Simulation summary

According to HSE12s+SOC, BaPdZn2 in R-3m has a density of states within about 0.2 eV of the Fermi level of 0.564 states/eV per atom, a mean Fermi velocity of 5.476 10⁵ m/s, a shear modulus (Hill average) of 14.18 GPa, a Young's modulus (Hill average) of 38.55 GPa, an elastic constant C11 of 94.13 GPa and an elastic constant C12 of 46.74 GPa.
According to LDA, ZnGeS2 in P3m1 has a formation energy of -0.57 eV/atom.
At the WC level, zinc-blende beryllium sulfide ((111) in-plane biaxial strain of -0.5%) shows an energy relative to the unstrained cell of 0.662 meV/atom and a mean in-plane stress, positive in tension of -1.180 GPa.
At the vdW-DF2 level, S4SrW in I4_1/a shows a lowest optical phonon at the zone centre (negative if imaginary) of 34.58 cm⁻¹.